Formula  Symmetry  System  Functional  Remark  Result
ordered Sn<sub>0.3</sub>Ge<sub>0.3</sub>Si<sub>0.4</sub>  No. 44  uniaxial [010] strain of -0.75%  LDA  doubtful  D(E) averaged from about 0.2 eV below to about 0.2 eV above E<sub>F</sub> 0.058 states/eV per atom
Mn2PI  P-6m2  -  PW91  not the ground state  atomic volume 20.8 Å3/atom
Pb<sub>2</sub>RuTaO<sub>6</sub>  No. 123  uniaxial [001] strain of +1%  LDA  -  net magnetic moment μ 0.08 μB/atom
strontium digallide (SrGa<sub>2</sub>)  No. 191  -  PET-MAD-S 1.6 (machine-learned potential)  -  ΔE<sub>f</sub> -0.62 eV/atom